{"compound": "Fe₄Cr", "space_group": "Fmmm, #69", "system": "(110) facet", "method": "r²SCAN", "surface energy γ [J/m^2]": 2.71}
{"compound": "Cu₂PdTi", "space_group": "Pmmn, #59", "system": "(021) facet", "method": "r²SCAN", "surface energy γ [J/m^2]": 1.68}
{"compound": "Ir₅LaSi₂", "space_group": "Immm, #71", "system": "(121) facet", "method": "r²SCAN", "surface energy γ [J/m^2]": 1.86}
{"compound": "Ga₃NiHf₂", "space_group": "Cm, #8", "system": "(112̄) facet, ISPIN = 1", "method": "r²SCAN", "surface energy γ [J/m^2]": 1.65}
{"compound": "GaPtZr₄", "space_group": "I422, #97", "system": "(310) facet", "method": "r²SCAN", "surface energy γ [J/m^2]": 1.89}
{"compound": "Ga₂CuTe₄", "space_group": "I4̄2m, #121", "system": "(112) facet", "method": "r²SCAN", "surface energy γ [J/m^2]": 0.30}
{"compound": "LaNi2GeSb", "space_group": "P4/nmm", "system": "(201) surface, no spin", "method": "r²SCAN", "surface energy γ [J/m^2]": 1.25}
{"compound": "AlYSe₃", "space_group": "Pm, #6", "system": "(201̄) facet", "method": "r2SCAN+rVV10", "remark": "may be polar", "surface energy γ [J/m^2]": 0.44}
{"compound": "ZnGeO₃", "space_group": "Pnma, #62", "system": "(120) facet", "method": "r²SCAN", "surface energy γ [J/m^2]": 1.05}
{"compound": "NaGeSbO₅", "space_group": "C2/c, #15", "system": "(101̄) facet", "method": "r²SCAN", "surface energy γ [J/m^2]": 1.33}
{"compound": "Sb₂Te₃", "space_group": "R3̄m, #166", "system": "(0001) facet", "method": "r2SCAN+rVV10", "surface energy γ [J/m^2]": 0.17}
{"compound": "Fe₉Ti₂Er", "space_group": "R3̄m, #166", "system": "(112̄6) facet", "method": "r²SCAN", "surface energy γ [J/m^2]": 2.26}
{"compound": "SnHfCu₂", "space_group": "P6₃/mmc, #194", "system": "(213̄0) facet", "method": "r²SCAN", "surface energy γ [J/m^2]": 1.50}
{"compound": "MgLa₃O", "space_group": "Pm3̄m, #221", "system": "(100) facet", "method": "r2SCAN+rVV10", "surface energy γ [J/m^2]": 0.99}
{"compound": "In₇SbSe₂₀", "space_group": "Cm, #8", "system": "(001) facet", "method": "r2SCAN+rVV10", "surface energy γ [J/m^2]": 0.23}
{"compound": "Be₃Ta", "space_group": "R3̄m, #166", "system": "(112̄6) facet", "method": "r²SCAN", "surface energy γ [J/m^2]": 3.05}